DFT results

According to OFR2, AgSn3 (space group R-3m) has a density of states within about 0.2 eV of the Fermi level of 0.509 states/eV per atom and a mean Fermi velocity of 10.30 10⁵ m/s.